MACE-MPA-0 (machine-learned potential) gives PtAuGa2 (P-3m1) an arithmetic mean of the Voigt and Reuss shear moduli of 20.26 GPa, a Hill-averaged Young's modulus of 56.65 GPa, a C$_{11}$ of 95.22 GPa, a C$_{12}$ of 80.45 GPa, a C$_{13}$ of 75.71 GPa and a C$_{33}$ of 228.2 GPa.